O-deficient site (V_O) with added F close to the a-HfO2/a-InGaZnO4 interface, 0.0 Å into the amorphous HfO2 from interface 1 by HISS (remark: one site in one model; includes a wider rearrangement of the stack; not checked against measurements) → binding energy of F relative to a free F atom (positive if bound), charge state +1 before and after binding 6.19 eV
gaseous SbCl, name: antimony monochloride by ωB97M-V//ωB97X-D3(BJ) → Sb 5p AO contribution to the ionized MO (vertical ionization) 87 %, Cl 3p AO contribution to the ionized MO (vertical ionization) 11 %, √⟨r²⟩ of the orbital emptied upon vertical ionization 1.8 Å
TiCl4 on an otherwise clean Re(0001) surface, coverage 0.95 per nm², intact by r2SCAN+rVV10 → net QTAIM charge of the adsorbate -0.82 e, change in surface work function due to the adsorbate -0.29 eV
V_Si on the Si/Ti-terminated (110) surface of FeB-type TiSi, ideal cut by DFT-PBEsol (remark: not checked against measurements; uses lower magnetic states in which it wasn't relaxed; another, rearranged cut of this plane is lower; this ideal face wouldn't be stable in equilibrium) → effective formation energy with chemical potentials set by the stoichiometric bulk crystal at 300 °C 1.71 eV
2×1-reconstructed Si(100) with both atoms of each dimer terminated by one H apiece, reaction AcOH → OAc* + H* (by O-H scission, opening one of the surface's Si-Si bonds; AcOH = acetic acid), 1.18 nm² cell, gas at 10 Pa by transition-state theory on ωB97M-V//r2SCAN+rVV10 (remark: r2SCAN+rVV10 missed its lab check on sticking probabilities; with estimated vibrations) → base-10 logarithm of the per-site net rate in s⁻¹ at 150 °C, assuming no competing reactions -14.7, base-10 logarithm of the per-site net rate in s⁻¹ at 250 °C, assuming no competing reactions -11.9, base-10 logarithm of the per-site net rate in s⁻¹ at 350 °C, assuming no competing reactions -9.9, base-10 logarithm of the per-site net rate in s⁻¹ at 450 °C, assuming no competing reactions -8.5
gas-phase DI channel e⁻ + SCl2 → 2e⁻ + SCl⁺ + Cl by PBE0-D3(BJ)//ωB97X-D3(BJ) (remark: not checked against measurements) → E_th (thermochemical, 0 K) 12.13 eV
aluminum segregated at the Ru(0001)∥Ta-terminated WC-type TaN(0001) coincidence interface, one solute atom per 1.01 nm², matched at 16:13 surface cells, rotated by 13.9°, TaN strained by 2.2% and 2.2% by RPBE (remark: not checked against measurements; an idealized interface, with no sites tried inside the TaN) → lowest segregation energy, referenced to a substitutional site in bulk Ru (negative values favour segregation) -0.30 eV
amorphous InGaZnO_x (In/Ga/Zn molar ratio 5/1/3), Zn atom (bonded to 4 O at 1.87 to 2.00 Å), defect-free, quenched sample 2 by DFT-r2SCAN (remark: such values missed their lab check; a learned potential made the glass) → ⁶⁷Zn quadrupole coupling constant (C_Q) -21.9 MHz, electric field gradient asymmetry parameter 0.43
gaseous AuCl3, name: gold trichloride by ωB97X-D3(BJ) → minimum Au–Cl distance between central atom and ligand 2.208 Å, longest Au(center)–Cl(ligand) distance 2.236 Å, minimum bond angle θ(Cl–Au–Cl) 95 degrees, max. bond angle Cl-Au-Cl 169 degrees
Nb_6 cluster on monolayer MoS2, lowest heaped or upright form by r2SCAN+rVV10 → r_min(Nb-Nb) within the cluster 2.29 Å, shortest interatomic distance to S in the surface 2.30 Å, Bader charge transfer from the cluster to the support (positive when the cluster loses electrons) 3.08 e, total Hirshfeld spin moment of the cluster 1.6 Bohr magnetons, adhesion energy relative to the free cluster frozen in its supported geometry (positive = bound) 8.74 eV
Si-terminated ZrSi2(021) with one Zr atom 1.1 Å below the surface replaced by N, axes c < a < b, N relaxes off the site by BEEF-vdW on rescaled rev-vdW-DF2 geometries (remark: the same calculation in rev-vdW-DF2 missed its lab check on pure metals; metastable, as a structure with a displaced host atom lies lower) → formation energy of substitutional N at the Zr site relative to NH3(g) − 3/2 H2(g) and Zr(s) 3.36 eV, energy of segregation from the corresponding site 4.6 Å deep to this site (negative if favorable) -1.26 eV
fluorine substituting for oxygen in amorphous indium gallium zinc oxide (In:Ga:Zn = 1:1:2), at an O site originally bonded to Ga at 1.79 Å, Ga at 1.85 Å, Zn at 1.94 Å by DD-PBE0 (remark: a learned potential made the glass; not checked against measurements; one site in one model) → O-vacancy filling reaction energy vs. ½F2 (q_empty = 0, q_filled = +1, E_F at CBM, favorable below zero) -3.36 eV, O-vacancy filling reaction energy vs. ½F2 (q_empty = +2, q_filled = +1, E_F at CBM, favorable below zero) -4.31 eV